Simulation summary

When InGa4P3As2 (space group R3m) is calculated with GGA-PBEsol, the effective mass of electrons is 0.06 m_e.
When TiHf2C2 (space group R-3m) is calculated with PET-OMAD-S (machine-learned potential), the V/N is 13.7 Å^3/atom.